DFT results

Crystal & Symmetry & System & Theory & Remark & Result \\
\hline
O-enriched TiN(001)/monoclinic HfO$_2$(010)/TiN(001) heterostructure (O excess of 3.7 nm⁻²) & - & N atom (bonded to 1 N at 1.32 Å and 3 Ti at 1.93 to 2.00 Å; 2.5 Å from the defect's centre; 0.3 Å into the electrode from the electrode's outer plane) at interstitial O (2.3 Å into the electrode from the electrode's outer plane) in a stack & r²SCAN ΔSCF & atoms' shifts narrowly missed their lab check; one small model of the interface; includes a wider rearrangement of the stack; atoms move off their sites & core-level N 1s binding-energy shift (relative to the same atom without the defect) 0.63 eV \\
Si(110) surface with its remaining dangling bonds terminated by H & - & reaction BH3(g) → BH2* + H* (dissociative adsorption) at two bonded surface atoms (bare Si and bare Si), surface supercell of 1.25 nm² & r²SCAN+rVV10 & - & length of the new B-Si bond in the product 1.96 Å; length of the new H-Si bond in the product 1.49 Å \\
gaseous ReOBr & - & name: bromooxorhenium & ωB97M-V//ωB97X-D3(BJ) & - & change in the cation's energy on relaxing from the neutral's geometry -0.04 eV; change in the anion's energy on relaxing from the neutral's geometry -0.25 eV \\
diamond-cubic Ge & Fd$\bar{3}$m, cubic & point defect Ni$_\text{Ge}$, N↑ − N↓ equivalent to 1 μB at q = -1 and 2 μB at q = -2 & DD-r²SCAN & the spin is unsure & mass-weighted displacement ΔQ between the charge states (-1/-2) 1.90 amu^½ Å; largest displacement of an atom between the charge states (-1/-2) 0.07 Å \\
[TeO(OH)$_5$]⁻ + C$_3$H$_4$O$_4$ = [Te(C$_3$H$_2$O$_4$)(OH)$_5$]⁻ + H$_2$O (aqueous) & - & ligand, in any protonation state: malonate & ωB97M-V/SMD//B3LYP-D4 with 12 explicit outer waters & not checked against measurements, and ωB97M-V/SMD's mean absolute error on binding constants is 1.8 log units & log10 of the equilibrium constant at 25 °C -0.7; standard Gibbs energy of reaction at 25 °C 4.0 kJ/mol \\
hexagonal La2O3 & P-3m1 & vacancy of O next to a vacancy of O, charge -2, spin 1, on the O site with 6 La at a mean 2.73 Å and the O site with 4 La at a mean 2.39 Å, about Cs symmetry, nucleus: La with 6 O at 2.38 to 2.85 Å, 3.69 Å from the atom with the most spin & HSE & hardly checked against measurements for such a metal; the orbital term is left out, and may be large; the isotropic part lacks core polarization & isotropic ¹³⁹La hyperfine coupling a -38.1 MHz; axial ¹³⁹La hyperfine coupling b (A∥ = a + 2b) 3.70 MHz \\
HfSiO$_4$ (amorphous) & - & reaction Hf-O + NH3 → Hf-NH2 + H-O of one molecule with one Hf-O bond, at one representative 2.07 Å Hf–O bond, attacked Hf coordinated by 6 O, leaving O by 1 Si and 2 Hf at 100° and 141° to that bond & r²SCAN+rVV10 & barely checked against measurements; a learned potential made the glass; probably about 0.2 eV too low, to judge by coupled cluster on molecules; the search is unsure in glasses with a metal; the attacked bond doesn't fully break & transition-state energy (relative to the free gas and the empty glass) 1.33 eV; activation barrier (from the molecule's lowest state beside the bond) 1.75 eV \\
C vacancy near the interface of SiO2 on 4H-SiC(11-20) & - & 0.8 Å into the 4H-SiC from interface 2, at a site bonded to 1 O + 3 Si & r²SCAN & one site in one model; a charge may be bound only by the small cell; an unsure charge correction; the same calculation in HSE06 missed its lab check & effective correlation energy U (charge -2) -3.00 eV \\
ZB GaAs & - & point defect V$_\text{As}$, charge +2, spin 1/2, about C3v symmetry, nucleus: Ga with 4 As at 2.45 to 2.46 Å, 7.83 Å from the atom with the most spin, mean of 6 alike & DD-PBE0 on HSE06 geometries & this charge is never the stable one; rough, as it's sensitive to the k-mesh; the isotropic part lacks core polarization & isotropic ⁶⁹Ga hyperfine coupling a 13.7 MHz; axial ⁶⁹Ga hyperfine coupling b (A∥ = a + 2b) 0.44 MHz \\
CHCHCHCHC* fragmentation step giving CHCHCHC* + CH* on a TiN(100) slab with an N/Ti mixed termination & - & - & RPBE//rev-vdW-DF2 & - & activation barrier from the adsorbed reactant 1.33 eV \\
N substituting for O at the 180° domain wall on (100) in ferroelectric orthorhombic (Pca2_1) Hf$_{0.5}$Zr$_{0.5}$O$_2$ & - & charge state -1, 3-fold O site, defect position (0.25, 0.75, 0.25) in the cell of the nonpolar parent phase, alternating cation layers along c, tetragonal pattern and polar-layer registry preserved, 1 defect/51 Å² of wall & PBEsol on r²SCAN+rVV10 geometries & not checked against measurements; the fixed cell favours places midway through a step; uncorrected for its images' field, which can attract the wall & binding energy to the wall (positive if they attract) -0.041 eV \\
gas-phase abstraction Cu(iPr-amd) + H → Cu(CH3CH(CH3)NC(CH2)NCH(CH3)CH3) + H2 & - & iPr-amd: N,N'-diisopropylacetamidinate & ωB97X-D3(BJ) & - & activation entropy at 298 K and 1 bar (from separated reactants, doublet path) -99.4 J/(mol K); zero-point contribution to the activation enthalpy (from separated reactants, doublet path) -6.5 kJ/mol \\